Formula, Space group, Theory, Absorption of a small sphere in water (400 to 700 nm) [μm²/μm³], Absorption of a small sphere in water (700 to 1350 nm) [μm²/μm³]
YMgZn₂Ga₂, P-3m1, r2SCAN, 11, 5.6
YScCTe, P6₃mc, r2SCAN, 13, 3.8